compound	case	theory	Ir-C distance in the transition state (breaking bond) [Å]	magnitude of the transition state's imaginary frequency (rigid slab) [cm-1]	net Bader charge on the adsorbate in the transition state [e]	zero-point correction to the forward barrier [eV]
reaction Ir(EtCp)(chd)* → Ir(chd)* + (EtCp)* on Ir(211)	chd: 1,3-cyclohexadiene	rev-vdW-DF2	2.69	142	-0.15	-0.04